| Formula | Symmetry | Theory | Remark | Result |
|---|---|---|---|---|
| Ti3OsReO10 | P-421m | r2SCAN+U | - | largest atomic moment 1.25 μB; magnetisation 0.00 T; size of the spin polarisation at Fermi level 0.00 %; lead of parallel spins over the best other order -43.3 meV per magnetic atom |
| YTiN | C2 | r2SCAN | the magnetic order is undecided | largest atomic moment 0.13 μB; magnetisation 0.06 T; size of the spin polarisation at Fermi level 9 % |